Calculated properties

According to r²SCAN, the (10-1) surface of monoclinic Cu3Ni5Mn2Gd2 (P2/m) has a surface energy σ of 1.7 J/m2.

According to r²SCAN, the (112) surface of tetragonal IrOsZr2Sb2 (P-4m2) has a surface energy σ of 1.6 J/m2.

At the r²SCAN level, the (114) surface of tetragonal SnZn2SiSb4 (I-4) shows a surface energy σ of 0.6 J/m2.

At the r²SCAN level, the (01-12) surface of rhombohedral SnAu6Ge3Si6P12 (R3m) (remark: may be polar) shows a surface energy σ of 0.9 J/m2.